Computed values

| compound | space group | case | method | remark | result | measured |
|---|---|---|---|---|---|---|
| Ti2PtPdSi4 | Pm, no. 6 | P = 7.5 GPa | MACE-MPA-0 (machine-learned potential) | - | volume 13.9 Å³ per atom | - |
| SnPt3SSe7 | P3m1 | +1.6% biaxial strain in the (0001) plane | PBE+D3(BJ) | - | lattice constant a 3.831 Å; lattice constant c 19.83 Å; density 8.491 g/cm³; mean distance to the nearest neighbour 2.571 Å; shortest distance from Se to its first shell of neighbours 2.536 Å; longest distance from Se to its first shell of neighbours 2.727 Å | - |
| rhombohedral moly disulfide | - | - | MACE-MPA-0+D3(BJ) (machine-learned potential) | - | lowest optical phonon at the zone centre (negative if imaginary) 290.4 cm⁻¹ | - |
| W3GeSi5 | Cm | +1.5% uniaxial strain along [010] | r2SCAN | - | energy relative to the unstrained cell 4.152 meV/atom; uniaxial stress, positive in tension 6.544 GPa | - |
| rock-salt terbium(III) nitride | - | uniaxial [111] strain of -0.8% | PBE | doubtful | density of states within about 0.2 eV of the Fermi level 1.042 states/eV per atom; spin polarisation near the Fermi level -93.46 % | - |
| SnCSiO6 | P2 | - | LDA | doubtful | hole mass (harmonic mean over directions) 2.252 m_e | - |
| CuAlO2 | P3m1 | - | MACE-MPA-0 (machine-learned potential) | - | elastic constant C44 24.67 GPa | - |
| AlIn2GaO6 | R3, no. 146 | - | PBE | - | elastic constant C33 258.5 GPa; elastic constant C44 67.36 GPa; Poisson's ratio (Hill average) 0.311; longitudinal speed of sound in a polycrystal 6.709 km/s; transverse speed of sound in a polycrystal 3.516 km/s; elastic Debye temperature 520.8 K | - |
| Ni3ISn2N | R3m, no. 160 | uniaxial [1-100] strain of -1.5% | MACE-MPA-0 (machine-learned potential) | - | energy relative to the unstrained cell 0.554 meV/atom; uniaxial stress, positive in tension -0.707 GPa | - |
| Zn5SSe2Te2 | Imm2, no. 44 | - | PET-OMAD-S+D3(BJ) (machine-learned potential) | - | shear modulus (Hill average) 26.67 GPa; Young's modulus (Hill average) 70.20 GPa; Poisson's ratio (Hill average) 0.316; longitudinal speed of sound in a polycrystal 4.224 km/s; transverse speed of sound in a polycrystal 2.190 km/s; elastic Debye temperature 256.4 K | - |
| tungsten(VI) sulfide (WS3) | P6/mmm, no. 191 | - | PET-OMat-S (machine-learned potential) | - | formation energy -0.05 eV per atom | - |
| Sr2Mg2MnF10 | C2/m, no. 12 | - | PBE+U | - | theoretical gap between filled and empty bands at the mesh's k-points, which can be wider than the band gap (0 if under 0.1 eV) 4.48 eV | - |
| TaPd5 | F-43m, no. 216 | - | PBE | - | density of states within about 0.2 eV of the Fermi level 0.517 states/eV per atom | - |
| In5AlP6 | P-4m2, no. 115 | P = 3 GPa | PBEsol | without LO-TO splitting | highest zone-center phonon 423 cm⁻¹ | - |
| Pb2ZrNbO6 | P4/mmm, no. 123 | uniaxial [001] strain of -1.5% | PBE | - | mean transverse strain 0.417 % | - |
| MoNbCN | Pmm2, no. 25 | - | PET-MAD-S 1.6 (machine-learned potential) | - | formation energy -0.68 eV per atom | - |
| Hg2SSe | P-4m2, no. 115 | ε_biax = -0.5% in the (001) plane | revPBE | - | theoretical band gap 0.00 eV | - |
| GeSi7 | R3m, no. 160 | ε_biax = -4.5% in the (0001) plane | GFN1-xTB (tight binding) | - | theoretical band gap 0.00 eV | - |
| delafossite ScCuO2 | R-3m, no. 166 | - | PBE+U | doubtful | hole mass (harmonic mean over directions) 1.705 m_e | - |
| Ga5AlP3As3 | Cm, no. 8 | uniaxial [100] strain of +1% | PBEsol | - | volume 21.5 Å³ per atom | - |
| InGaN2 | R-3m, no. 166 | in the InAlN2 lattice | PBE | doubtful | mean electronic relative permittivity 8.959; long-wavelength refractive index (mean over directions) 2.993 | - |
| YAlN2 | P4/mmm, no. 123 | - | AM05 | - | lowest optical phonon at the zone centre (negative if imaginary) -290.8 cm⁻¹ | - |
| Zn3SSeTe | P3m1, no. 156 | - | Stillinger-Weber (force field) | without LO-TO splitting | highest zone-center phonon 441 cm⁻¹ | - |
| trigonal Se | P3221 | - | LDA | - | hole mass (harmonic mean over directions) 0.222 m_e | hole mass 1.4 m_e (trigonal, density-of-states) |